- θ-aluminium oxide (space group C2/m, #12), uniaxial [100] strain of +1.6%: r2SCAN lowest zone-centre optic mode frequency (negative when imaginary) 193.6 cm-1, average κ_L at 300 K 39.22 W/m·K, κ_l,avg (300 K, no isotope scattering) 39.28 W/m·K [lab value: unstrained Al2O3 (hexagonal, R-3c): thermal conductivity = 30 W/(m K)]
- BaSrAg₂P₂ (space group P-3m1, #164), (0001) in-plane biaxial strain of -3.6%, no out-of-plane cell relaxation: PBEsol+SOC lowest zone-centre optic mode frequency (negative when imaginary) 86.52 cm-1
- B2 cobalt monoaluminide (space group Pm-3m, #221), strained +3.6% in shear between [110] and [001]: r2SCAN (remark: without LO-TO splitting) maximum zone-center phonon frequency (no LO-TO splitting) 375 cm-1
- CaCuGaAl2 (space group I4mm): r2SCAN V/N 18.4 Å3/atom
- CrAu2 (space group Fmmm): MS-B86bl electronic DOS in a window of about ±0.4 eV centered on the Fermi energy 0.467 states/eV per atom, largest on-site spin moment 3.600 μB
- CrPt5 (space group P-62m): LDA (remark: not the ground state) electronic DOS in a window of about ±0.2 eV centered on the Fermi energy 1.445 states/eV per atom, spin polarisation of the electronic states near the Fermi level 48.27 %, largest on-site spin moment 2.039 μB
- TiAgAu (space group I4mm, #107): r2SCAN electronic DOS in a window of about ±0.2 eV centered on the Fermi energy 0.463 states/eV per atom, ⟨v_F⟩ 3.520 10⁵ m/s, spin polarisation of the electronic states near the Fermi level 40.65 %, largest on-site spin moment 0.580 μB
- Ba₃SiSe₄O (space group R3m, #160): r2SCAN static dielectric constant ε_0 13.0
- strontium dioxide (space group Cmcm, #63), uniaxial ε_[001] = +2.25%, ε_⊥ = 0: r²SCAN+D3(BJ) calculated band gap 3.03 eV
- Al₄PAs₃ (space group Pmm2, #25), uniaxial [001] strain of -4.5%: LDA V/N 21.5 Å3/atom
- Ti2GeO (space group R3m): PBEsol+DMFT largest long-lived d-shell local moment in the paramagnetic state 0.198 μB, largest instantaneous d-shell magnetic moment 1.602 μB, quasiparticle mass enhancement factor m*/m_b 1.258
- MgZn₂Se₃ (space group I-4m2, #119): r2SCAN formation energy -1.04 eV atom⁻¹
- NaScGeO4 (space group I-4): PBEsol bulk modulus 40 GPa
- In₂B₂PSb₃ (space group P3m1, #156): rMS-RPBEl V/N 24.0 Å3/atom
- CaRh2GaGe (space group I4mm): r²SCAN+D3(BJ) electronic DOS in a window of about ±0.2 eV centered on the Fermi energy 0.392 states/eV per atom
- Ga₅N₄As (space group I-4m2, #119): HSE06 V/N 13.2 Å3/atom